Calculated properties

Compound, Space group, System, Theory, Remark, Result
BCrF6In, P1, "O_F (site 4 of 6), 16.7% O doping", DFT (r2SCAN), -, total magnetization of the cell 3 μ_B; largest atomic spin magnetic moment 2.657 μ_B
Al2As6BGa3, P3m1, "V_As^0 (site 2 of 6), 48 atoms/cell", DFT (r2SCAN), "doubtful: the moment doesn't fit the electron count, so bands are partly filled on this k-mesh", total magnetization of the cell 0.778 μ_B; largest atomic spin magnetic moment 0.058 μ_B
K2HF, P4/mmm, "Ba substituting for K (next to 4 F and 2 H), 1 in 16", DFT-LDA, "doubtful: the moment doesn't fit the electron count, so bands are partly filled on this k-mesh", total magnetization of the cell 0.695 μ_B; largest atomic spin magnetic moment 0.041 μ_B
SrMnBi2, C2, "neutral Mn vacancy (site 1 of 2), 32-atom cell", DFT (PBEsol), "doubtful: the moment doesn't fit the electron count, so bands are partly filled on this k-mesh", total magnetization of the cell 3.381 μ_B; largest atomic spin magnetic moment 3.818 μ_B
HfMgN2, I4_1/amd, "Au_Mg, 1 out of 8", DFT-LDA, doubtful, total magnetization of the cell 0.296 μ_B; largest atomic spin magnetic moment 0.102 μ_B
τ-AlMn, -, "As_Al, 1 out of 16", r2SCAN+rVV10, doubtful, total magnetization of the cell 42.37 μ_B
wolframite-type GaO4Ta, P2/c, "Hg_Ga, 1 out of 4", SCAN, -, total magnetization of the cell 1 μ_B; largest atomic spin magnetic moment 0.228 μ_B
hexagonal LiO, P63/mmc, "Fe substituting for Li (site 1 of 2), 1 in 36", r2SCAN+rVV10, -, total magnetization of the cell 3 μ_B; largest atomic spin magnetic moment 3.378 μ_B
YCoSi, P4/nmm, "neutral Si-on-Co antisite, 24-atom cell", DFT (PBEsol), doubtful, total magnetization of the cell 2.208 μ_B
Mn3GeSn2, P6/mmm, "Mg substituting for Sn, 1 in 12", DFT (r2SCAN), doubtful, total magnetization of the cell 45.81 μ_B
inverse spinel Mn2NiO4, Imma, "V_Ni^0, 28 atoms/cell", DFT (PBEsol), doubtful: the cell isn't fully relaxed, total magnetization of the cell 0.342 μ_B; largest atomic spin magnetic moment 3.672 μ_B
Ba2Se3S, P1, "N substituting for S, 25% N", DFT (r2SCAN), -, total magnetization of the cell 1 μ_B; largest atomic spin magnetic moment 0.575 μ_B